Relaxed structures from a DFT study of In on Al's site near the interface of amorphous Al2O3 on amorphous In3GaZn2O8

They can include metastable forms and reference structures, such as a clean host or a free molecule. Learned potentials proposed many of the starting structures, and made any amorphous part.

A periodic cell (Al103Ga20In61O316Zn40), relaxed in HSE06:
540
Lattice="11 11 0 -11 11 0 0 0 26.1985" pbc="T T T"
O -3.515 9.525 0.243
O 7.631 9.478 0.228
O 0.346 21.067 0.16
In -2.815 3.53 0.276
In -2.701 14.487 0.43
O 5.63 7.123 0.606
O -5.446 7.273 0.583
In 2.618 14.796 0.642
In 2.587 3.784 0.655
Zn 3.426 11.294 0.737
O -0.079 10.422 0.816
Zn -4.161 11.236 0.837
Zn -7.399 11.404 0.772
Ga -5.242 5.41 1.016
O 5.995 14.142 1.018
O -1.695 16.134 1.048
In -1.543 20.013 1.042
O -1.716 5.025 1.15
In 3.553 7.413 1.117
In -7.506 7.526 1.112
Zn 7.488 11.323 1.116
Ga -5.196 16.259 1.074
O 1.339 18.752 1.145
O 1.383 7.494 1.173
In -1.727 9.133 1.199
O -4.971 14.2 1.161
O 3.924 5.185 1.445
O 3.904 16.274 1.395
In 0.162 17.027 1.413
O -1.967 2.151 1.616
Zn -0.063 2.44 1.571
In 0.043 5.972 1.618
O 3.211 9.614 1.736
O -7.737 9.73 1.732
Zn 1.246 9.384 1.808
O -1.767 13.265 1.788
Zn 0.088 13.598 1.751
Zn -9.668 9.757 1.933
O 3.304 13.029 1.86
O -7.711 13.088 1.934
O 0.999 3.973 2.237
O 1.132 15.147 2.285
O 5.994 11.107 2.39
O -1.455 18.453 2.396
O 0.82 0.835 2.523
O -1.597 7.46 2.479
O 8.886 10.492 2.487
O -5.229 11.164 2.467
O -2.244 10.507 2.732
O 0.895 12.03 2.681
In 5.396 13.074 2.67
O -4.526 5.686 2.764
Zn -2.595 5.701 2.753
In -5.652 13.175 2.812
O -4.397 16.654 2.768
Zn -2.46 16.691 2.758
O 3.921 7.238 3.184
O -7.031 7.327 3.151
Ga -0.618 11.144 3.339
Zn 4.197 16.144 3.401
Zn -2.157 2.716 3.472
Zn 4.111 5.191 3.453
Ga 10.311 11.091 3.492
Ga -8.697 12.555 3.455
Ga 2.428 12.616 3.515
O 0.227 9.445 3.605
In 4.204 9.429 3.584
In -6.713 9.521 3.56
Zn -2.103 13.678 3.635
O 0.259 20.474 3.636
O 0.511 6.492 3.714
O 0.647 17.562 3.672
O 7.166 12.951 3.945
O -1.587 4.467 4.037
O -3.858 12.991 3.977
O 4.739 14.423 4.067
O -1.482 15.476 4.074
Ga -0.751 18.753 4.123
Ga -0.862 7.759 4.179
O 6.085 8.928 4.217
O -4.868 8.974 4.227
In 7.199 10.695 4.196
O -6.266 14.55 4.232
Zn 2.281 7.1 4.309
In -3.724 10.727 4.253
O -7.557 11.361 4.311
O 3.595 11.378 4.266
In 0.728 15.507 4.342
Zn 2.413 18.127 4.329
In 0.61 4.401 4.36
O -0.982 1.507 4.564
In 6.456 6.897 4.574
In -4.606 6.955 4.616
O -1.005 12.373 4.649
O 2.617 5.26 4.835
O 1.741 2.59 4.873
O 1.813 13.645 4.935
O 2.785 16.294 4.855
O -2.432 18.181 4.967
O -2.504 7.129 5.068
O 2.884 8.718 5.216
O -8.013 8.735 5.264
Zn 1.116 9.532 5.361
Zn 1.227 20.511 5.383
O 8.816 10.202 5.533
In 6.261 13.91 5.561
O -4.213 5.01 5.669
In -4.68 13.888 5.664
O -4.083 16.007 5.696
O -2.298 10.138 5.796
O -0.202 8.129 5.931
O -0.155 19.153 5.918
O -4.703 11.522 6.022
O 6.339 11.522 6.011
In -2.096 4.996 6.065
Zn -6.713 11.515 6.059
Zn 4.323 11.546 6.054
In -1.982 15.927 6.104
In 3.133 3.893 6.21
O 5.138 6.909 6.221
O 0.05 4.853 6.319
O -5.801 7.003 6.347
In 3.047 14.956 6.339
O 0.207 15.893 6.327
In 9.117 12.092 6.437
Zn 1.162 1.596 6.526
Zn 1.159 12.619 6.532
In -1.794 12.004 6.553
O -6.495 13.397 6.62
O 4.487 13.448 6.603
O -2.931 2.971 6.731
O -2.871 13.935 6.777
In -2.118 19.416 6.793
In -2.162 8.391 6.948
O -9.814 10.672 6.878
O 1.107 10.678 6.875
Zn 0.339 6.58 7.059
In 3.875 8.241 7.081
Zn 0.388 17.625 7.086
In -7.099 8.304 7.176
Zn -5.164 5.48 7.337
Zn -5.125 16.484 7.299
O -0.42 2.025 7.472
O -0.405 13.133 7.476
O 4.314 10.269 7.568
O -1.637 17.414 7.629
O 2.114 2.844 7.735
O -1.697 6.405 7.672
O -6.691 10.335 7.653
O 1.78 7.749 7.845
O 2.119 13.802 7.823
O 7.181 8.728 7.915
O 1.79 18.797 7.894
In 6.436 10.746 7.993
In -4.552 10.782 8.026
O 4.179 4.716 8.058
O -3.851 8.774 8.115
O 4.135 15.74 8.116
Ga 0.919 9.453 8.208
Ga 0.924 20.496 8.232
O 8.354 11.554 8.357
O -2.63 11.588 8.473
In -7.005 13.549 8.698
In 4.013 13.507 8.712
O -0.819 9.104 8.792
In 7.759 13.766 8.831
O -0.828 20.173 8.81
O -4.216 4.796 8.935
O -5.043 12.738 8.929
O 5.948 12.696 8.931
In -3.215 13.787 8.877
O -4.166 15.843 8.91
In 0.345 3.022 9.078
O 4.395 7.984 9.168
In 0.356 14.003 9.15
Zn -2.418 5.589 9.279
O -6.655 8.085 9.294
Zn -2.349 16.602 9.251
O -1.59 3.832 9.691
Zn 2.237 7.496 9.797
In 6.56 8.107 9.807
O 1.833 9.612 9.817
In 3.974 10.043 9.823
O -1.572 14.85 9.762
Zn 2.266 18.541 9.847
O -9.197 9.685 9.851
In -7.067 10.147 9.889
O 3.317 11.992 9.949
In 4.797 5.222 10.02
In -4.473 8.212 10.014
O -7.755 12.112 10.009
O 6.089 10.125 10.141
In 9.256 11.076 10.148
In 4.788 16.208 10.077
O -0.163 1.338 10.335
Ga -0.877 8.045 10.347
O -4.965 10.26 10.265
In -1.748 11.118 10.271
O -0.089 12.271 10.32
O 1.788 3.758 10.367
O -2.526 7.191 10.441
O 1.751 14.802 10.438
O -2.505 18.208 10.402
Ga -0.862 19.083 10.359
O 0.5 6.906 10.635
Zn 1.574 11.428 10.643
Zn -9.521 11.46 10.676
O 4.564 14.249 10.718
O -6.397 14.28 10.7
O 0.508 17.944 10.659
Zn -5.055 12.646 10.927
Zn 5.935 12.639 10.929
O -3.037 12.715 10.945
O 7.95 12.655 10.864
O 3.188 6.318 11.024
O 5.998 6.508 11.113
O 3.173 17.324 11.074
O -5.03 6.497 11.171
O -1.189 9.509 11.53
Ga -8.037 13.784 11.534
O -1.173 20.538 11.534
Ga 2.938 13.865 11.597
In -1.787 2.941 11.84
In 1.4 5.317 11.826
In -1.814 14.015 11.95
In 1.366 16.364 11.891
O -7.309 9.546 12.033
O 3.728 9.5 11.99
Zn -3.154 6.371 12.168
Zn -3.165 17.455 12.161
In -6.559 7.488 12.308
In 4.478 7.457 12.273
O -8.926 12.336 12.315
O 2.099 12.373 12.285
O -0.176 3.991 12.395
O -0.191 15.029 12.524
O -3.079 4.503 12.585
O 6.213 8.517 12.742
O -4.787 8.566 12.672
Zn -5.502 10.352 12.75
O -5.693 12.243 12.691
O 5.353 12.191 12.691
O -3.047 15.604 12.692
O 2.874 4.11 12.82
Zn 5.516 10.307 12.794
O 2.883 15.178 12.87
O -0.987 1.411 13.313
Ga -1.107 8.957 13.31
O -0.969 12.421 13.32
Ga -1.08 19.991 13.317
O -2.345 7.58 13.514
O -2.301 18.602 13.518
Ga 0.828 1.457 13.61
In 2.446 9.39 13.614
Ga 0.859 12.45 13.603
O 0.593 8.365 13.737
In -8.54 9.486 13.693
O 0.622 19.415 13.765
O 0.858 5.671 13.983
O 3.392 7.466 13.979
O 0.88 16.697 14.046
O 3.4 18.566 14.034
Al -0.081 4.226 14.114
Ga -5.122 13.018 14.22
Ga 5.905 13.014 14.209
O 5.672 14.854 14.241
Al -3.486 4.197 14.276
O -5.375 14.869 14.267
Al -3.582 15.206 14.309
Al -0.003 15.22 14.254
Zn 3.79 4.47 14.371
Zn 3.849 15.446 14.41
O 1.368 10.929 14.503
O -3.308 13.425 14.451
O 7.702 13.402 14.48
In -3.907 8.528 14.58
In 7.126 8.513 14.602
O -9.648 10.996 14.606
O 0.903 2.909 14.737
O -4.693 10.466 14.666
O 6.38 10.462 14.679
O -1.604 9.937 14.815
O 9.426 9.949 14.845
O 0.984 13.864 14.766
Al 0.716 7.072 14.947
O -1.593 4.512 14.965
Al 0.754 18.119 14.978
In -1.843 12.097 15.221
In 9.137 12.085 15.22
O -3.751 5.69 15.345
O -1.461 15.435 15.264
O -3.704 16.654 15.4
O 3.071 9.34 15.67
Al 3.629 7.599 15.824
O -7.942 9.409 15.76
O 4.038 5.749 15.914
Al -2.056 5.946 15.927
O -0.825 7.24 15.859
Al -7.366 7.652 15.875
O 5.623 7.652 15.929
O -5.775 12.572 15.943
O 5.267 12.557 15.937
O 4.048 16.783 15.913
O -0.79 18.271 15.88
O -5.386 7.689 15.95
Al -2.027 16.993 16.014
O 1.905 6.848 16.199
Al 1.845 10.504 16.202
O 1.929 17.907 16.241
O 2.985 3.523 16.283
Al -1.252 8.957 16.291
Al -9.183 10.554 16.306
Al -4.871 11.063 16.291
Al 6.165 11.054 16.298
O 3.046 14.534 16.288
Al -1.233 19.975 16.319
Al 5.752 5.841 16.408
Al -5.238 5.858 16.401
Al 1.181 2.655 16.484
Al 1.277 13.639 16.548
O 8.083 8.443 16.614
O -2.945 8.495 16.61
O -0.644 2.084 16.698
Al 2.366 5.181 16.715
O -0.577 13.055 16.702
Al 2.39 16.207 16.698
O -3.19 11.424 16.757
O 7.839 11.392 16.814
O 2.111 12.111 16.814
O 0.302 9.706 16.855
O -8.995 12.178 16.934
Al -6.48 13.874 16.967
Al 4.56 13.858 16.956
O 0.69 15.357 16.982
O 0.281 20.741 16.962
O 0.627 4.297 17.096
Al -1.203 14.655 17.241
O -5.281 15.179 17.24
O 5.734 15.184 17.232
O 5.513 9.823 17.377
O -5.515 9.859 17.401
Al -1.252 3.563 17.474
O -2.14 5.134 17.5
Al -4.477 8.288 17.488
Al 6.54 8.256 17.482
O -2.1 16.229 17.61
O -2.946 13.922 17.74
O 3.859 7.727 17.849
O -7.15 7.771 17.879
O 8.015 13.876 17.886
O -4.386 6.417 17.972
O -4.391 17.407 17.958
Al -3.747 4.463 18.126
Al -3.729 15.466 18.101
O 2.612 10.221 18.16
O -8.422 10.297 18.239
Al -6.931 9.427 18.349
Al 4.102 9.381 18.319
Al -3.1 12.277 18.298
Al 7.906 12.215 18.37
O 4.211 13.005 18.438
O 2.526 5.299 18.469
O -6.82 13.065 18.475
O 2.556 16.318 18.453
Al 0.838 9.605 18.584
Al 2.536 12.098 18.65
O 1.457 13.596 18.656
Al 0.829 20.648 18.698
Al -8.475 12.177 18.75
O 1.404 2.6 18.913
Al 2.695 6.966 18.929
O 1.283 7.965 19.035
Al 1.098 15.383 19.049
Al 2.699 17.977 18.956
Al 1.066 4.389 19.089
O -4.544 11.662 19.141
O -0.769 14.534 19.076
O 6.838 8.543 19.232
O -4.208 8.567 19.242
O -0.865 9.103 19.176
O 6.459 11.59 19.185
O 1.333 19.035 19.182
O -0.86 3.493 19.271
O -1.677 11.9 19.275
O -0.851 20.111 19.289
O -0.044 5.738 19.424
O 0.809 11.24 19.379
O 9.313 11.894 19.4
Al -0.124 12.874 19.372
O 0.062 16.787 19.428
Al -0.133 1.867 19.603
O -10.236 11.228 19.605
Al -3.817 6.845 19.696
Al -3.785 17.807 19.677
Al -0.356 7.448 19.827
O -3.528 4.766 19.889
Al 5.042 12.527 19.949
O -3.501 15.753 19.852
Al -1.556 16.055 19.871
Al -0.339 18.455 19.908
Al -1.62 5.07 20.033
O -2.108 6.847 20.048
Al -5.926 12.585 19.977
O -2.076 17.823 20.025
O -6.494 9.404 20.142
O 4.55 9.367 20.103
Al -1.548 10.37 20.172
Al -4.648 10.035 20.277
Al 6.374 9.985 20.28
Al 9.473 10.362 20.284
O -7.666 11.934 20.425
O 3.322 11.871 20.374
O 3.378 6.822 20.55
O 3.421 17.797 20.557
O 5.902 6.383 20.818
O -5.088 6.423 20.888
O 5.879 13.847 20.945
O 1.827 15.296 20.884
O 1.737 4.411 20.955
O -3.045 10.285 21.011
O -5.058 13.852 20.973
O 7.959 10.218 21.085
O 0.451 12.928 21.087
O 0.405 1.924 21.344
Al -6.184 7.814 21.299
Al 4.823 7.767 21.25
O 2.078 9.758 21.31
Al 0.987 11.195 21.26
Al -4.845 15.648 21.306
Al 6.069 15.666 21.323
O -5.45 11.403 21.38
O 5.533 11.366 21.397
O 0.255 7.372 21.487
Al -7.224 10.533 21.49
Al 3.756 10.452 21.458
Al -10.066 11.208 21.496
O -8.934 9.858 21.569
O -0.561 10.395 21.581
O -1.147 15.64 21.562
Al 2.923 16.486 21.623
O 0.147 18.439 21.618
Al 2.937 5.529 21.657
O -1.301 4.743 21.774
O 10.395 10.416 21.763
O -4.82 8.841 21.938
O 6.171 8.756 21.913
Al 1.354 3.134 22.114
Al 1.337 14.044 22.05
O 4.325 4.546 22.152
O 4.332 15.559 22.21
Al 1.726 8.206 22.254
Al -4.463 12.7 22.313
Al 6.402 12.704 22.261
Al 1.698 19.151 22.372
Al 0.151 5.797 22.477
O 3.654 8.324 22.544
Al 0.111 16.735 22.467
O -7.393 8.298 22.577
Al 7.546 9.483 22.63
Al -3.425 9.658 22.612
O -2.792 13.298 22.698
O -3.893 4.791 22.842
O 8.1 13.149 22.759
O -3.769 15.839 22.794
O 1.871 17.29 22.784
Al -2.339 3.888 22.936
O 1.941 6.362 22.87
Al -2.124 15.098 22.944
O -8.271 13.449 23.031
O 2.71 13.395 23.046
O 1.038 11.404 23.069
O 0.618 4.11 23.329
Al -0.372 10.146 23.327
O 3.888 10.882 23.279
O -7.057 10.97 23.304
O 0.594 15 23.3
O -1.961 9.094 23.418
O -2.022 19.846 23.444
Al -0.552 20.952 23.437
O -3.994 11.133 23.532
O -10.017 11.419 23.479
Al -6.862 14.419 23.505
Al 4.096 14.369 23.517
O 6.969 10.935 23.605
O 0.823 8.846 23.707
O 5.544 13.345 23.682
O -5.414 13.416 23.683
O -1.193 16.848 23.718
O 0.748 19.786 23.845
O -0.672 6.358 23.931
O 5.117 6.378 23.853
Al 2.496 11.781 23.862
Al -8.385 11.901 23.91
O -6.007 6.471 24.059
Al 4.234 7.796 24.118
Al -4.45 5.821 24.212
Al -6.877 7.933 24.203
Al 8.261 12.083 24.223
Al -4.378 16.72 24.217
Al -5.602 10.862 24.322
Al -2.384 12.561 24.28
Al -1.761 7.633 24.408
Al 5.294 10.706 24.35
Al -1.74 18.335 24.396
O -1.742 3.759 24.593
O 9.765 11.247 24.556
O -1.035 11.411 24.566
O -1.634 14.36 24.615
O -3.468 7.25 24.659
O 5.392 9.013 24.794
O -5.661 9.156 24.769
Al -0.008 3.964 24.943
O -3.421 18.086 24.864
Al 0.101 14.84 24.968
In 1.001 7.276 25.154
Al 0.468 0.651 25.338
O 3.023 7.646 25.328
O -6.996 14.434 25.294
O 4 14.375 25.292
O 2.812 19.062 25.349
O 2.07 11.405 25.509
O -8.713 11.754 25.594
O 7.398 12.693 25.617
Al 5.562 13.377 25.601
Al -5.285 13.638 25.579
O -4.393 15.571 25.566
Al 1.025 19.405 25.606
O -4.311 4.864 25.674
Al -4.481 8.274 25.744
O -3.514 12.791 25.653
O 0.294 2.397 25.802
Al 6.587 8.215 25.845
Al 0.32 11.619 25.794
O 4.951 11.693 25.754
O -5.828 11.812 25.816
O -0.708 18.721 25.761
O 1.009 5.069 25.927
O -0.946 7.915 25.914
O 1.059 15.967 25.934
O 0.462 13.392 25.984
